DFT results

Formula	Symmetry	System	Theory	Result
B4PAsSb2	Amm2	under biaxial strain of -0.75% in the (010) plane	vdW-DF3-opt2	atomic volume 15.1 Å³ per atom
CaZnPtGe2	I-4m2	-	r²SCAN	atomic volume 18.6 Å³ per atom
B2Ga2Al3As7	R3m	-	PBEsol	formation enthalpy -0.11 eV per atom
MoNiAl2	Fm-3m	+3% biaxial strain in the (001) plane, other dimensions held	HSE03	lowest zone-centre optic mode frequency (negative when imaginary) 162.5 cm⁻¹